Calculated properties

## AlGa3N2PSb (space group No. 8)
r²SCAN-L results
cell volume per atom: 16.9 Å3/atom

## Pd5TiZn (space group No. 123)
GGA-PBEsol results
lowest ω_opt(Γ) (< 0 if imaginary): 100.3 cm^-1